{"formula": "substitutional tin (Sn_Zn) with additional hydrogen near the a-Al2O3/a-InGaZn4O7 heterointerface", "case": "0.3 Å into the amorphous InGaZn4O7 from interface 1", "xc": "HISS", "remark": "one site in one model; not checked against measurements", "binding energy Eb referenced to an isolated H atom, positive for a bound state, with the defect charge unchanged at +2 [eV]": 2.23, "binding energy Eb referenced to an isolated H atom, positive for a bound state, with the defect charge unchanged at +1 [eV]": 3.86, "binding energy Eb referenced to an isolated H atom, positive for a bound state, for the Fermi level at the conduction band minimum of amorphous InGaZn4O7 [eV]": 3.30}